* Mg4MnSTe4 [I-4]: PBEsol atomic volume 30 Å3/atom
* tetragonal Sr$_2$Pt$_3$AuGa$_4$ [#115], +1% isotropic strain within the (001) plane: MACE-MPA-0 (machine-learned potential) atomic volume 21 Å3/atom
* orthorhombic Cr$_3$Ir$_{13}$ [#38]: PET-OMat-S (machine-learned potential) atomic volume 14 Å3/atom
* rhombohedral MgCdZn$_5$O$_7$ [#160], pressure: 7.5 GPa: PET-MAD-S 1.6 (machine-learned potential) atomic volume 12 Å3/atom
* tetragonal BaSrCo$_4$P$_8$ [#123], pressure: 3 GPa: MACE-MPA-0 (machine-learned potential) atomic volume 17 Å3/atom
* CoCu11 [C2/m], +3% biaxial strain in the (010) plane: PBEsol atomic volume 12 Å3/atom
* rhombohedral Fe$_3$Cu$_4$ [#146], +3% isotropic strain within the (10$\bar{1}$0) plane: PET-OMat-S (machine-learned potential) atomic volume 12 Å3/atom
* Sc3VRu4 [R-3m]: SevenNet-0 (machine-learned potential) atomic volume 16 Å3/atom
* triclinic HfSiGe$_2$O$_8$ [#2], P$\bar{1}$ atomic arrangement with 67% mixed pairs: PBEsol atomic volume 10 Å3/atom
* LiNi2Al [P4/mmm]: HSE06 atomic volume 11 Å3/atom
* rhombohedral InGa$_3$Sb$_3$As [#160], uniaxial strain ∥ [11$\bar{2}$0]: -2%: PET-OMat-S (machine-learned potential) atomic volume 30 Å3/atom
* rhombohedral SnC [#160]: SG4 atomic volume 16 Å3/atom